First-principles data

1. hexagonal GaN, pair made of a Li substitutional on Ga and a Ca substitutional on Ga, Cs geometry, charge q = -2: HSE06 at r2SCAN's lattice (remark: the defect has a further local mode, which wasn't calculated; further local modes may be missing) mean separation of the defect's lithium atom from 4 neighbouring nitrogen atoms 2.019 Å